{"compound": "IrRhRuTi", "space_group": "Pmmm, No. 47", "method": "DFT (r2SCAN)", "volume-normalised absorption cross-section of a small spherical particle in water over 400–700 nm [μm²/μm³]": 6.8, "volume-normalised absorption cross-section of a small spherical particle in water over 700–1350 nm [μm²/μm³]": 3.6}
{"compound": "Zr2Co", "space_group": "Immm", "method": "DFT (r2SCAN)", "volume-normalised absorption cross-section of a small spherical particle in water over 400–700 nm [μm²/μm³]": 12, "volume-normalised absorption cross-section of a small spherical particle in water over 700–1350 nm [μm²/μm³]": 4.3}
{"compound": "Au₃Pt₂La₄", "space_group": "P3̄m1, No. 164", "method": "DFT (r2SCAN)", "volume-normalised absorption cross-section of a small spherical particle in water over 400–700 nm [μm²/μm³]": 23, "volume-normalised absorption cross-section of a small spherical particle in water over 700–1350 nm [μm²/μm³]": 5.3}
{"compound": "IrRh₅Y₆", "space_group": "Cmmm, No. 65", "method": "DFT (r2SCAN)", "volume-normalised absorption cross-section of a small spherical particle in water over 400–700 nm [μm²/μm³]": 24, "volume-normalised absorption cross-section of a small spherical particle in water over 700–1350 nm [μm²/μm³]": 5.7}
{"compound": "Sn₂PdRh", "space_group": "Pmc2₁, No. 26", "method": "DFT (r2SCAN)", "volume-normalised absorption cross-section of a small spherical particle in water over 400–700 nm [μm²/μm³]": 14, "volume-normalised absorption cross-section of a small spherical particle in water over 700–1350 nm [μm²/μm³]": 4.5}
{"compound": "Sn₄Zn₃AgBa₂", "space_group": "P4̄m2, No. 115", "method": "DFT (r2SCAN)", "volume-normalised absorption cross-section of a small spherical particle in water over 400–700 nm [μm²/μm³]": 14, "volume-normalised absorption cross-section of a small spherical particle in water over 700–1350 nm [μm²/μm³]": 7.5}
{"compound": "Ni₅LaSi₃", "space_group": "Cmcm, No. 63", "method": "DFT (r2SCAN)", "volume-normalised absorption cross-section of a small spherical particle in water over 400–700 nm [μm²/μm³]": 20, "volume-normalised absorption cross-section of a small spherical particle in water over 700–1350 nm [μm²/μm³]": 5.3}
{"compound": "CdHgAgY", "space_group": "F4̄3m, No. 216", "method": "DFT (r2SCAN)", "volume-normalised absorption cross-section of a small spherical particle in water over 400–700 nm [μm²/μm³]": 21, "volume-normalised absorption cross-section of a small spherical particle in water over 700–1350 nm [μm²/μm³]": 4.3}
{"compound": "MgCu2Al", "space_group": "P63/mmc", "method": "DFT (r2SCAN)", "volume-normalised absorption cross-section of a small spherical particle in water over 400–700 nm [μm²/μm³]": 17, "volume-normalised absorption cross-section of a small spherical particle in water over 700–1350 nm [μm²/μm³]": 5.1}
{"compound": "SnGa₃Mg₃", "space_group": "P6₃/m, No. 176", "method": "DFT (r2SCAN)", "volume-normalised absorption cross-section of a small spherical particle in water over 400–700 nm [μm²/μm³]": 5.1, "volume-normalised absorption cross-section of a small spherical particle in water over 700–1350 nm [μm²/μm³]": 1.6}
{"compound": "In₂Pd₅Y", "space_group": "I4/mmm, No. 139", "method": "DFT (r2SCAN)", "volume-normalised absorption cross-section of a small spherical particle in water over 400–700 nm [μm²/μm³]": 14, "volume-normalised absorption cross-section of a small spherical particle in water over 700–1350 nm [μm²/μm³]": 6.1}
{"compound": "AuCu₄La₂Si₃", "space_group": "P4̄m2, No. 115", "method": "DFT (r2SCAN)", "volume-normalised absorption cross-section of a small spherical particle in water over 400–700 nm [μm²/μm³]": 18, "volume-normalised absorption cross-section of a small spherical particle in water over 700–1350 nm [μm²/μm³]": 5.9}
{"compound": "Nb₅H₄", "space_group": "I4/m, No. 87", "method": "DFT (r2SCAN)", "volume-normalised absorption cross-section of a small spherical particle in water over 400–700 nm [μm²/μm³]": 12, "volume-normalised absorption cross-section of a small spherical particle in water over 700–1350 nm [μm²/μm³]": 4.5}
{"compound": "Al₃IrRh₂Zr₃", "space_group": "P6̄2m, No. 189", "method": "DFT (r2SCAN)", "volume-normalised absorption cross-section of a small spherical particle in water over 400–700 nm [μm²/μm³]": 12, "volume-normalised absorption cross-section of a small spherical particle in water over 700–1350 nm [μm²/μm³]": 5.1}
{"compound": "BaBiP", "space_group": "Cmcm", "method": "r²SCAN+rVV10", "volume-normalised absorption cross-section of a small spherical particle in water over 400–700 nm [μm²/μm³]": 31, "volume-normalised absorption cross-section of a small spherical particle in water over 700–1350 nm [μm²/μm³]": 1.6}
{"compound": "Mo2MnGaN", "space_group": "P4/mmm", "method": "DFT (r2SCAN)", "volume-normalised absorption cross-section of a small spherical particle in water over 400–700 nm [μm²/μm³]": 14, "volume-normalised absorption cross-section of a small spherical particle in water over 700–1350 nm [μm²/μm³]": 4.5}
{"compound": "TaRh₂Si", "space_group": "Cmcm, No. 63", "method": "DFT (r2SCAN)", "volume-normalised absorption cross-section of a small spherical particle in water over 400–700 nm [μm²/μm³]": 9.8, "volume-normalised absorption cross-section of a small spherical particle in water over 700–1350 nm [μm²/μm³]": 3.2}
{"compound": "KHgSb", "space_group": "P63/mmc", "method": "r²SCAN+rVV10", "volume-normalised absorption cross-section of a small spherical particle in water over 400–700 nm [μm²/μm³]": 9.1, "volume-normalised absorption cross-section of a small spherical particle in water over 700–1350 nm [μm²/μm³]": 3.1}
{"compound": "Sn₃RhY", "space_group": "I4mm, No. 107", "method": "DFT (r2SCAN)", "volume-normalised absorption cross-section of a small spherical particle in water over 400–700 nm [μm²/μm³]": 13, "volume-normalised absorption cross-section of a small spherical particle in water over 700–1350 nm [μm²/μm³]": 3.8}
{"compound": "ScAuGa", "space_group": "P-62m", "method": "DFT (r2SCAN)", "volume-normalised absorption cross-section of a small spherical particle in water over 400–700 nm [μm²/μm³]": 13, "volume-normalised absorption cross-section of a small spherical particle in water over 700–1350 nm [μm²/μm³]": 3.1}
{"compound": "Sr2Cu3AuAl4", "space_group": "P-4m2", "method": "DFT (r2SCAN)", "volume-normalised absorption cross-section of a small spherical particle in water over 400–700 nm [μm²/μm³]": 30, "volume-normalised absorption cross-section of a small spherical particle in water over 700–1350 nm [μm²/μm³]": 4.2}
{"compound": "Al₄Au₃La₂Sb", "space_group": "P4̄m2, No. 115", "method": "DFT (r2SCAN)", "volume-normalised absorption cross-section of a small spherical particle in water over 400–700 nm [μm²/μm³]": 15, "volume-normalised absorption cross-section of a small spherical particle in water over 700–1350 nm [μm²/μm³]": 6.2}
{"compound": "PdAgS₄", "space_group": "P2/c, No. 13", "method": "DFT (r2SCAN)", "volume-normalised absorption cross-section of a small spherical particle in water over 400–700 nm [μm²/μm³]": 15, "volume-normalised absorption cross-section of a small spherical particle in water over 700–1350 nm [μm²/μm³]": 8.5}
{"compound": "GaZnIrSr", "space_group": "R3m, No. 160", "method": "DFT (r2SCAN)", "volume-normalised absorption cross-section of a small spherical particle in water over 400–700 nm [μm²/μm³]": 21, "volume-normalised absorption cross-section of a small spherical particle in water over 700–1350 nm [μm²/μm³]": 6.6}